DFT results

Crystal, Space group, Case, Functional, Result
ScTiN₂, Pmmn, "(010) surface, 6.6 Å thin film", PBE, mean nearest-neighbour distance 2.120 Å; film thickness (nucleus to nucleus) 4.458 Å; minimum distance between any two atoms 2.003 Å
wurtzite InN, -, "(101̄0) surface, 15.5 Å thin film", PBE, mean nearest-neighbour distance 2.145 Å; film thickness (nucleus to nucleus) 13.47 Å; minimum distance between any two atoms 2.062 Å
chalcopyrite MgSiN₂, -, "(110) surface, 4.9 Å thin film", PBEsol, mean nearest-neighbour distance 1.767 Å; film thickness (nucleus to nucleus) 3.619 Å; minimum distance between any two atoms 1.643 Å
MnFeNi₂, P4/mmm, "(110) surface, 7.4 Å thin film", PBE, mean nearest-neighbour distance 2.467 Å; film thickness (nucleus to nucleus) 6.115 Å; minimum distance between any two atoms 2.440 Å
HfMoN₂O₂, C2/m, "(110) surface, 11.2 Å thin film", r²SCAN, mean nearest-neighbour distance 1.863 Å; film thickness (nucleus to nucleus) 10.47 Å; minimum distance between any two atoms 1.701 Å
LiTlGe, P6₃mc, "(101̄0) surface, 15.6 Å thin film", PBEsol, mean nearest-neighbour distance 2.742 Å; film thickness (nucleus to nucleus) 13.73 Å; minimum distance between any two atoms 2.517 Å
PtZnAl4, -, "(100) film, about 9 Å thick, with In for the outermost Al", LDA, mean nearest-neighbour distance 2.555 Å; height difference Δz between the highest and lowest atoms 8.569 Å; distance from a substituent to the closest unsubstituted atom of the slab 2.724 Å
GeGa₂Te₄, R3m, "2D sheet, number of layers: 2", rev-vdW-DF2, mean nearest-neighbour distance 2.795 Å; height difference Δz between the highest and lowest atoms 23.52 Å; average interlayer spacing 13.27 Å